Crystal & Symmetry & System & Theory & Result \\
\hline
Pb5HfV4O15 & Pmm2 & - & PBE+U & heat of formation -2.28 eV per atom \\
TaNbV2O10 & Amm2 & +1% biaxial strain in the (001) plane & PW91 & strain energy per atom 1.711 meV per atom; ⟨σ_∥⟩ (tension positive) 1.702 GPa \\
PtZr4Si3 & Pm & - & MACE-MPA-0 (machine-learned potential) & heat of formation -0.95 eV per atom \\
full-Heusler Ni2MnGe & - & - & PW91 & magnetization M 0.95 μB per atom \\
WZr3Si4 & Pm & - & PBE & volume 16.7 Å3/atom \\
BaSrSb4O12 & P2/m & +2.25% uniaxial strain along [100], other dimensions held & vdW-DF2 & calculated VBM–CBM gap 2.62 eV \\
TaHfC2 & P4/mmm & - & PW91 & heat of formation -0.85 eV per atom \\
TiNbSr2O6 & P4/mmm & +0.75% [110]/[001] shear strain & PBE & calculated VBM–CBM gap 0.00 eV \\